Calculated properties

## NiMoN2 (P63/mmc)
r2SCAN results
net magnetic moment μ: 0.0 μB/atom

## Mn3MoO6 (R3)
r2SCAN results
net magnetic moment μ: 0.0 μB/atom

## Cu3MnGa2Rh2O9 (P-6m2)
r2SCAN+U results
remark: the magnetic order is undecided
net magnetic moment μ: 0.0 μB/atom

## La2AlO4 (P21/c)
r2SCAN results
net magnetic moment μ: 0.0 μB/atom

## LaIn3O6 (P-3m1)
r2SCAN results
net magnetic moment μ: 0.0 μB/atom

## ScMoSbO6 (P-1)
r2SCAN results
net magnetic moment μ: 0.0 μB/atom

## Fe2Co4AlGe (P4/mmm)
r2SCAN results
net magnetic moment μ: 1.4 μB/atom

## Mg3ScN3 (P63/mcm)
r2SCAN results
net magnetic moment μ: 0.0 μB/atom